Computed values

| compound | space group | system | functional | remark | result |
|---|---|---|---|---|---|
| cubic Sc₂O₃ | - | N-vacancy pair (N_O–V_Sc), charge +4, C1 symmetry, local vibrational mode: the 3rd highest of 5 found about its light atoms, mostly of atoms other than the defect's N | DFT (r2SCAN) | its lab check passed, but had no case like this | harmonic frequency 1071 cm-1; harmonic vibrational frequency with the defect's ¹⁴N replaced by ¹⁵N 1069 cm-1 |
| wurtzite ZnO | P63mc | N on O's site next to N on O's site, charge -1, Cs symmetry, local vibrational mode: the 2nd highest of 3, shared by the defect's N and N | HSE06 at r²SCAN's lattice | its lab check passed, but had no case like this; may lie within the host's longitudinal optical band | harmonic frequency 608 cm-1 |
| otherwise H-covered Si(110) | - | band of the bend of SiH bonded to Ge and two Si (mixed with the bend of SiH bonded to three Si; 2 modes per cell) beside the reacting site before the step SiH2Cl2(g) → SiH2Cl* + Cl* (at two bonded surface atoms (bare Si and bare Ge)), 1.3 nm² cell | r²SCAN+rVV10 | - | intensity-weighted centroid of the harmonic frequencies 615 cm-1; harmonic vibrational frequency upon H-to-D isotopic substitution 455 cm-1 |
| clean Mo(110) surface | - | band of the antisymmetric stretch of H bonded to Mo and Si (mixed with the symmetric stretch of H bonded to Mo and Si; 2 modes per cell) at the reacting site before the step Cl* + SiH3* → SiH3Cl (earlier: SiH3Cl dissociates at its bond to Cl), cell area 1.1 nm² | DFT (PBEsol) | such values missed their lab check in r2SCAN+rVV10 | intensity-weighted centroid of the harmonic frequencies 934 cm-1 |
| (101) surface of α-cristobalite SiO₂ with 4.9 Q³ silanols/nm² | - | band of the symmetric Ga-C stretch of CH3 bonded to Ga (mixed with the Ga-O stretch of O bonded to Ga and Si; motion of the slab's own bonds; 2 modes per cell) at the reacting site after the step O-H* + GaMe3 → O-GaMe2* + CH4, cell area 1.6 nm² | r²SCAN+rVV10 | such values missed their lab check in r2SCAN+rVV10; the product may have lower forms; less sure, as it couples to atoms that were held | intensity-weighted centroid of the harmonic frequencies 552 cm-1; harmonic vibrational frequency upon H-to-D isotopic substitution 514 cm-1 |
| bixbyite In₂O₃ | #206 | Mo-O pair (Mo_In–Oᵢ), charge +1, C1 symmetry, local vibrational mode: the 3rd highest of 6, mostly of atoms other than the defect's O | HSE06 at r²SCAN's lattice | its lab check passed, but had no case like this | harmonic frequency 685 cm-1 |
| wurtzite GaN | - | B-Be pair (B_Ga–Beᵢ), charge +2, Cs symmetry, local vibrational mode: the 8th highest of 13, mostly of atoms other than the defect's B and Be, in a phonon gap | DFT (r2SCAN) | its lab check passed, but had no case like this | harmonic frequency 469 cm-1 |
| Ge(100)-(2×1) with coadsorbed SH and H (one pair per dimer, all SH along one edge of the dimer row) | - | band of the symmetric C-H stretch of CH3 bonded to Si (3 modes per cell) at the reacting site after the step S-H* + SiMe3(NMe2) → S-SiMe3* + HNMe2, cell area 1.3 nm² | rev-vdW-DF2 | the product may have lower forms | intensity-weighted centroid of the harmonic frequencies 2932 cm-1 |
| bixbyite Y₂O₃ | - | N-N pair (N_O–N_O), charge +1, C2 symmetry, local vibrational mode: the only one, mainly a stretch of N-N | HSE06 at r²SCAN's lattice | its lab check passed, but had no case like this | harmonic frequency 1120 cm-1 |
| monoclinic ZrO2 | P21/c | N on O's site next to N on O's site, charge +1, at a 3-fold site of O, C1 symmetry, local vibrational mode: the only one, mainly a stretch of N-N | RPBE at r²SCAN's lattice | its lab check passed, but had no case like this | harmonic frequency 1135 cm-1 |
| hydroxylated (0001) face of La₂O₃ in the hexagonal phase with an areal density of 10.0 OH per nm² | - | band of the La-O stretch of OH bonded to two La and Mo (mixed with the antisymmetric La-O stretch of O bonded to three La and Mo; one mode per cell) at the reacting site after the step O-H* + MoO2Cl2 → O-MoO2Cl* + HCl, cell area 1.2 nm² | r²SCAN+rVV10 | such values missed their lab check in r2SCAN+rVV10; one of several forms of this termination; the product may have lower forms | harmonic vibrational frequency 395 cm-1 |
| zinc-blende GaP | F-43m | N on P's site next to a vacancy of P, charge +1, C1 symmetry, local vibrational mode: the 2nd highest of 3 | PBEsol at r²SCAN's lattice | - | harmonic mode frequency ω (64-site supercell, Brillouin zone sampled at one point) 452 cm-1 |
| bare α-Al2O3(0001) | - | band of the antisymmetric C-H stretch of CH3 bonded to Si (5 modes per cell) at the reacting site after the step SiMe3Cl → SiMe3* + Cl*, 1.4 nm² cell | r²SCAN+rVV10 | such values missed their lab check in r2SCAN+rVV10; other bonds also changed, which the equation doesn't show; the product may have lower forms | intensity-weighted centroid of the harmonic frequencies 3108 cm-1; anharmonic wavenumber estimated from a Morse potential 2979 cm-1; harmonic vibrational frequency upon H-to-D isotopic substitution 2298 cm-1 |
| hydroxylated monoclinic HfO2(-111), with 2.3 terminal OH and 2.3 bridging OH per nm² | - | band of the bend of OH bonded to Hf (one mode per cell) at the reacting site before the step O-H* + Si(nPr)Cl3 → O-Si(nPr)Cl2* + HCl, 1.3 nm² cell | DFT (PBEsol) | such values missed their lab check in r2SCAN+rVV10 | harmonic vibrational frequency 689 cm-1 |
| 4H-SiC | - | Mg-S pair (Mg_Si–S_C), 4H polytype, charge 0, C3v symmetry, local vibrational mode: the 2nd highest of 3, mostly of atoms other than the defect's Mg, 2-fold degenerate, in a phonon gap | DFT (r2SCAN) | its lab check passed, but had no case like this | harmonic frequency 716 cm-1; harmonic frequency with ²⁶Mg replacing ²⁴Mg at the defect's Mg site 714 cm-1 |
| zinc-blende GaAs | - | O-Si pair (O_As–Si_Ga), charge +2, Cs symmetry, local vibrational mode: the highest of 4, shared by the defect's O and Si | HSE06 at r²SCAN's lattice | - | harmonic mode frequency ω (64-site supercell, Brillouin zone sampled at one point) 866 cm-1 |